First-principles data

* HfZrSe₃S, nanosheet: PET-MAD-S 1.6+D3(BJ) (machine-learned potential) energy of mixing from HfZrS4 and HfZrSe4 as such sheets 2.074 meV/atom